AgAuAl2O4 (C2/m, no. 12) by SevenNet-l3i5 (machine-learned potential) => isotropic shear modulus μ (Hill approximation) 62.12 GPa, VRH Young's modulus 165.2 GPa, Γ-point frequency of the computational cell's topmost phonon branch 670.7 cm^-1, energy relative to the composition-weighted average of AgAlO2 and AuAlO2 in their P63/mmc forms -11.43 meV atom⁻¹, Hill-averaged Poisson ratio 0.330, vL (polycrystal) 5.668 km/s
Sc2CF2 MXene (P-3m1) by HSE06 => isotropic shear modulus μ (Hill approximation) 39.76 GPa, VRH Young's modulus 93.14 GPa, elastic modulus C11 259.4 GPa, elastic modulus C12 59.73 GPa, elastic modulus C13 15.41 GPa, elastic modulus C33 15.03 GPa
ordered K0.5Na0.5HgBr3 (R-3, no. 148) by PET-MAD-S 1.6 (machine-learned potential) => isotropic shear modulus μ (Hill approximation) 3.53 GPa, VRH Young's modulus 9.53 GPa, elastic modulus C11 22.72 GPa, elastic modulus C12 13.03 GPa, elastic modulus C13 4.65 GPa, elastic modulus C33 12.74 GPa
AgInGeO4 (I-4) by SevenNet-l3i5 (machine-learned potential) => isotropic shear modulus μ (Hill approximation) 12.77 GPa, VRH Young's modulus 35.52 GPa, elastic modulus C11 77.74 GPa, elastic modulus C12 49.84 GPa, elastic modulus C13 48.92 GPa, elastic modulus C33 53.78 GPa
Ga5AlP4As2 (Pm, no. 6) by PET-OMAD-S (machine-learned potential) => isotropic shear modulus μ (Hill approximation) 41.39 GPa, VRH Young's modulus 104.5 GPa, Hill-averaged Poisson ratio 0.263, HV (empirical estimate) 6.250 GPa
In4PAsBiSb (Pm, no. 6) by PET-OMAD-S (machine-learned potential) => isotropic shear modulus μ (Hill approximation) 18.93 GPa, VRH Young's modulus 49.96 GPa, Γ-point frequency of the computational cell's topmost phonon branch 277.0 cm^-1, energy relative to the composition-weighted average of In4PAsSb2 and In4PAsBi2 in their Amm2 forms 2.021 meV atom⁻¹, Hill-averaged Poisson ratio 0.320, vL (polycrystal) 3.463 km/s
La3CSb (Pm-3m, no. 221) by MACE-MPA-0 (machine-learned potential) => isotropic shear modulus μ (Hill approximation) 24.57 GPa, VRH Young's modulus 64.38 GPa, elastic modulus C11 90.83 GPa, elastic modulus C12 39.39 GPa, elastic modulus C44 23.83 GPa, Hill-averaged Poisson ratio 0.310
Mg2Cd2ZnTe5 (I-4m2) by PBEsol => isotropic shear modulus μ (Hill approximation) 14.13 GPa, VRH Young's modulus 37.97 GPa, elastic modulus C11 63.59 GPa, elastic modulus C12 23.03 GPa
Ti6PdSb (Pm-3, no. 200) by PET-MAD-S 1.6 (machine-learned potential) => isotropic shear modulus μ (Hill approximation) 52.47 GPa, VRH Young's modulus 136.7 GPa, elastic modulus C11 201.6 GPa, elastic modulus C12 72.04 GPa, elastic modulus C44 45.56 GPa, Hill-averaged Poisson ratio 0.302
PdSn2 (Fm-3m, no. 225) by PET-MAD-S 1.6 (machine-learned potential) => isotropic shear modulus μ (Hill approximation) 21.03 GPa, VRH Young's modulus 57.99 GPa, elastic modulus C11 120.8 GPa, elastic modulus C12 58.87 GPa, elastic modulus C44 16.15 GPa, Hill-averaged Poisson ratio 0.379
Sn2Ge2SeTe3 (Cm) by PBEsol => isotropic shear modulus μ (Hill approximation) 25.46 GPa, VRH Young's modulus 63.47 GPa, Hill-averaged Poisson ratio 0.247
MgPb7Se4S4 (Cm, no. 8) by PET-OMAD-S (machine-learned potential) => isotropic shear modulus μ (Hill approximation) 23.65 GPa, VRH Young's modulus 60.95 GPa, Γ-point frequency of the computational cell's topmost phonon branch 223.2 cm^-1, energy relative to the composition-weighted average of MgPb7Se8 and MgPb7S8 in their C2/m forms 7.479 meV atom⁻¹, Hill-averaged Poisson ratio 0.289, vL (polycrystal) 3.231 km/s
Rb3K3Cd6As5P (P31m) by PET-OMat-S (machine-learned potential) => isotropic shear modulus μ (Hill approximation) 16.03 GPa, VRH Young's modulus 39.59 GPa, Γ-point frequency of the computational cell's topmost phonon branch 269.7 cm^-1, energy relative to the composition-weighted average of RbKCd2P2 and RbKCd2As2 in their P-3m1 forms 1.022 meV atom⁻¹, Hill-averaged Poisson ratio 0.235, vL (polycrystal) 3.335 km/s
W2S5O (I4/mmm, no. 139) by vdW-DF-C09 => isotropic shear modulus μ (Hill approximation) 43.56 GPa, VRH Young's modulus 116.5 GPa, Γ-point frequency of the computational cell's topmost phonon branch 655.8 cm^-1, Hill-averaged Poisson ratio 0.337, vL (polycrystal) 5.990 km/s, polycrystalline transverse sound velocity 2.969 km/s
LaRhAsO (P4/nmm, no. 129) by MACE-MPA-0 (machine-learned potential) => isotropic shear modulus μ (Hill approximation) 42.06 GPa, VRH Young's modulus 110.2 GPa, elastic modulus C11 180.5 GPa, elastic modulus C12 82.39 GPa, elastic modulus C13 72.68 GPa, elastic modulus C33 100.0 GPa
ordered LaZnAl0.5In0.5 (Cm, no. 8) by MACE-MPA-0 (machine-learned potential) => isotropic shear modulus μ (Hill approximation) 30.42 GPa, VRH Young's modulus 76.99 GPa, energy relative to the composition-weighted average of LaZnAl and LaZnIn in their C2/m forms 3.283 meV atom⁻¹, Hill-averaged Poisson ratio 0.265, vL (polycrystal) 3.923 km/s, polycrystalline transverse sound velocity 2.217 km/s
Nb8Zn2C4AsP (Imm2, no. 44) by MACE-MPA-0 (machine-learned potential) => isotropic shear modulus μ (Hill approximation) 90.10 GPa, VRH Young's modulus 231.0 GPa, Γ-point frequency of the computational cell's topmost phonon branch 562.3 cm^-1, energy relative to the composition-weighted average of Nb4ZnC2P and Nb4ZnC2As in their P-6m2 forms 5.768 meV atom⁻¹, Hill-averaged Poisson ratio 0.282, vL (polycrystal) 6.358 km/s
InCrO3 (R-3, no. 148) by SevenNet-0 (machine-learned potential) => isotropic shear modulus μ (Hill approximation) 60.26 GPa, VRH Young's modulus 162.7 GPa, elastic modulus C11 276.2 GPa, elastic modulus C12 162.8 GPa, elastic modulus C13 132.3 GPa, elastic modulus C33 231.0 GPa
ordered Ba0.5Sr0.5SnF6 (R-3m, no. 166) by PBEsol => isotropic shear modulus μ (Hill approximation) 19.14 GPa, VRH Young's modulus 51.69 GPa, elastic modulus C11 82.20 GPa, elastic modulus C12 52.02 GPa, elastic modulus C13 33.11 GPa, elastic modulus C33 116.9 GPa
RhWO5 (Pmma, no. 51) by MACE-MPA-0 (machine-learned potential) => isotropic shear modulus μ (Hill approximation) 94.36 GPa, VRH Young's modulus 249.5 GPa, Γ-point frequency of the computational cell's topmost phonon branch 757.9 cm^-1, Hill-averaged Poisson ratio 0.322, vL (polycrystal) 7.041 km/s, polycrystalline transverse sound velocity 3.608 km/s
SrNiGe3 (I4mm) by PET-OMat-S (machine-learned potential) => isotropic shear modulus μ (Hill approximation) 35.08 GPa, VRH Young's modulus 90.63 GPa, elastic modulus C11 107.7 GPa, elastic modulus C12 56.24 GPa, elastic modulus C13 51.48 GPa, elastic modulus C33 119.2 GPa
Co2PtNi2 (R-3m) by EAM (force field) => isotropic shear modulus μ (Hill approximation) 61.67 GPa, VRH Young's modulus 165.7 GPa, elastic modulus C11 274.4 GPa, elastic modulus C12 135.2 GPa, elastic modulus C13 116.1 GPa, elastic modulus C33 299.9 GPa
Ru3Rh2Co7 (P3m1) by MACE-MPA-0 (machine-learned potential) => isotropic shear modulus μ (Hill approximation) 115.8 GPa, VRH Young's modulus 296.5 GPa, elastic modulus C11 408.7 GPa, elastic modulus C12 155.7 GPa, elastic modulus C13 121.3 GPa, elastic modulus C33 408.3 GPa
NbMoAs4 (P2/m, no. 10) by PET-OMat-S (machine-learned potential) => isotropic shear modulus μ (Hill approximation) 77.24 GPa, VRH Young's modulus 190.1 GPa, Γ-point frequency of the computational cell's topmost phonon branch 267.1 cm^-1, Hill-averaged Poisson ratio 0.231, vL (polycrystal) 5.398 km/s, polycrystalline transverse sound velocity 3.195 km/s
NaCd2InS4 (I-42m, no. 121) by PET-OMAD-S (machine-learned potential) => isotropic shear modulus μ (Hill approximation) 13.11 GPa, VRH Young's modulus 36.01 GPa, elastic modulus C11 60.93 GPa, elastic modulus C12 42.61 GPa, elastic modulus C13 42.44 GPa, elastic modulus C33 53.45 GPa
Na2AgBi3ZrS8 (C2/m, no. 12) by MACE-MPA-0 (machine-learned potential) => isotropic shear modulus μ (Hill approximation) 18.76 GPa, VRH Young's modulus 48.72 GPa, Γ-point frequency of the computational cell's topmost phonon branch 277.6 cm^-1, energy relative to the composition-weighted average of Ag3Bi3ZrS8 and Na3Bi3ZrS8 in their R-3m forms 2.240 meV atom⁻¹, Hill-averaged Poisson ratio 0.299, vL (polycrystal) 3.604 km/s
antiperovskite Sr3SnO by r2SCAN => isotropic shear modulus μ (Hill approximation) 39.89 GPa, VRH Young's modulus 94.04 GPa, elastic modulus C11 97.99 GPa, elastic modulus C12 24.23 GPa, elastic modulus C44 42.03 GPa, Hill-averaged Poisson ratio 0.179
Ca5RhPd4 (P4/mmm, no. 123) by SevenNet-l3i5 (machine-learned potential) => isotropic shear modulus μ (Hill approximation) 18.92 GPa, VRH Young's modulus 51.53 GPa, elastic modulus C11 81.67 GPa, elastic modulus C12 52.70 GPa, elastic modulus C13 52.20 GPa, elastic modulus C33 80.82 GPa
Al6P5Sb (C2, no. 5) by MACE-MPA-0+D3(BJ) (machine-learned potential) => isotropic shear modulus μ (Hill approximation) 41.96 GPa, VRH Young's modulus 109.7 GPa, Hill-averaged Poisson ratio 0.307, HV (empirical estimate) 6.336 GPa, vL (polycrystal) 7.284 km/s, polycrystalline transverse sound velocity 3.842 km/s
La3Al4Sn2 (C2/m, no. 12) by SevenNet-0 (machine-learned potential) => isotropic shear modulus μ (Hill approximation) 19.78 GPa, VRH Young's modulus 53.30 GPa, Γ-point frequency of the computational cell's topmost phonon branch 364.1 cm^-1, Hill-averaged Poisson ratio 0.347, vL (polycrystal) 3.986 km/s, polycrystalline transverse sound velocity 1.927 km/s
Rb2CdCl2Br2 (I4/mmm, no. 139) by PET-OMAD-S (machine-learned potential) => isotropic shear modulus μ (Hill approximation) 7.33 GPa, VRH Young's modulus 19.50 GPa, elastic modulus C11 39.19 GPa, elastic modulus C12 8.64 GPa, elastic modulus C13 10.84 GPa, elastic modulus C33 32.95 GPa
Ca2PtO4 (Pbam, no. 55) by MACE-MPA-0 (machine-learned potential) => isotropic shear modulus μ (Hill approximation) 50.64 GPa, VRH Young's modulus 131.7 GPa, Hill-averaged Poisson ratio 0.301, vL (polycrystal) 5.330 km/s, polycrystalline transverse sound velocity 2.846 km/s, Debye temperature from elastic constants 403.9 K